Calculated properties

r²SCAN gives Zr$_5$CN$_4$ [C2/m, No. 12] an a of 10.82 Å, a unit-cell parameter b of 3.262 Å, a c of 7.996 Å, a density of 7.087 g/cm^3, a mean nearest-neighbor separation of 2.281 Å and an interaxial angle β in the conventional cell of 119.5 degrees.